DFT results

When GeS (R3m) is calculated with vdW-DF-C09, the E − E<sub>rocksalt</sub> is -2.02 meV/atom.

We ran r²SCAN on PbSi3C2Ge2 (P3m1) (remark: doubtful: it includes the strain energy of another functional's geometry) and found that its ΔH<sub>f</sub> is 0.25 eV/atom.

When AlB<sub>7</sub>N<sub>8</sub> (Imm2) (under 4 GPa pressure) is calculated with PBE+D3(BJ) (remark: doubtful), the electron effective mass m* is 0.78 mₑ.

When Hf4Zr2C3N3 (Cm) (+2.4% biaxial strain in the (010) plane) is calculated with MACE-MPA-0 (machine-learned potential), the strain energy is 22.84 meV/atom and the average in-plane normal stress (+ tensile, − compressive) is 11.89 GPa.

We ran GGA-PBE on Pb<sub>2</sub>LaTaO<sub>6</sub> (R-3) (lattice fixed to that of Ba<sub>2</sub>LaTaO<sub>6</sub>) and found that its computed E<sub>g</sub>^dir is 2.835 eV.

When hcp Fe (P6<sub>3</sub>/mmc) ([11-20] axis strained by +3%, remaining dimensions unchanged) is calculated with EAM (force field) (remark: without LO-TO splitting), the maximum zone-center phonon frequency (no LO-TO splitting) is 203 1/cm.

As measured, unstrained RuAs2 (Pnnm) has an optical gap of 0.8 eV (300 K, direct, approximate). We ran GGA-PBEsol on marcasite-type RuAs2 (Pnnm) (+1.5% uniaxial strain along [010]) and found that its computed VBM–CBM gap is 0.42 eV.

When a nanosheet of BiAsS<sub>3</sub> (lattice fixed to that of BiSbS<sub>3</sub>) is calculated with HSE06@PBE, the computed VBM–CBM gap is 1.57 eV.